Simulation summary

PW91 predicts that MoReTe4 (P-6m2) has a density of states within about 0.2 eV of the Fermi energy of 0.532 states/eV per atom, a spin polarization near the Fermi level of 35.39 % and a largest on-site spin moment of 0.651 μ_B.